Calculated properties

SiMe4 adsorbed on bare monoclinic HfO2(-111), coverage 0.76 × 10¹⁴ cm⁻², molecular state
functional: HSE06-D3//r2SCAN+rVV10
remark: not checked against measurements
adsorption energy, defined as E(adsorbate/surface) − E(surface) − E(free adsorbate): -0.82 eV